First-principles data

Task: estimate the r²SCAN+rVV10 result for FeTa2S6 in Cm, monoclinic (temp. 300 K).
Answer: wavenumber below which vibrational modes carry 50% of the heat current 50 cm⁻¹ and wavenumber below which vibrational modes carry 90% of the heat current 107 cm⁻¹

Task: estimate the r2SCAN result for Na3Ca2BiO6 in Fddd (at 300 K).
Answer: median phonon MFP for thermal transport 44 nm, thermal-conductivity-weighted median phonon group velocity 3.2 km/s and median heat-carrier lifetime 13 ps

Q: What does r²SCAN+SOC give for NaSi in C2/c?
A: The largest principal value of the undoped σ/τ tensor at 900 K is 0.0028 ×10¹⁸ per Ω m s, the second-highest principal conductivity over scattering time at 900 K without doping is 0.0017 ×10¹⁸ per Ω m s and the undoped electrical conductivity over relaxation time along the third principal axis at 900 K is 0.00089 ×10¹⁸ per Ω m s.

Task: estimate the r2SCAN result for GeNb3S6 in P63/mcm, hexagonal.
Answer: average second-order on-site IFC of Ge atoms 33 N/m, average second-order on-site IFC of Nb atoms 290 N/m and average second-order on-site IFC of S atoms 168 N/m

Task: estimate the r²SCAN+SOC result for Cu3VSeS3 in R3m, rhombohedral (remark: The undoped crystal's own electrons and holes change the coefficient by 10 μV/K or more up to 10¹⁸ per cm³ at 900 K, and the second set's often at heavier doping and lower temperature too. Those values hang on the gap, and on giving electrons and holes the same relaxation time. r2SCAN usually makes a gap too narrow. HSE06 gives these bands a gap of 1.88 eV).
Answer: Seebeck coefficient α at 600 K without doping 589 μV K⁻¹ and Seebeck coefficient α at 900 K without doping 477 μV K⁻¹

Q: What does r2SCAN give for high-temperature La2WO6 (remark: signs depend on the cell's orientation)?
A: The nonlinear optical coefficient d31 is 0.97 pm/V, the nonlinear optical coefficient d32 is 0.76 pm/V and the nonlinear optical coefficient d33 is 0.08 pm/V.

Task: estimate the HSE06+SOC result for CB electrons in BaAsSe2 in C2, monoclinic.
Answer: absolute Seebeck coefficient S(T = 300 K) at doping level N = 1e+18 cm⁻³ -457 μV K⁻¹, absolute Seebeck coefficient S(T = 300 K) at doping level N = 1e+19 cm⁻³ -264 μV K⁻¹, absolute Seebeck coefficient S(T = 300 K) at doping level N = 1e+20 cm⁻³ -102 μV K⁻¹ and absolute Seebeck coefficient S(T = 300 K) at doping level N = 1e+21 cm⁻³ -31 μV K⁻¹

Task: estimate the r2SCAN result for Ba2MoO5 in Pna21, orthorhombic (remark: without LO-TO splitting).
Answer: maximum zone-center phonon frequency (no LO-TO splitting) 823 cm⁻¹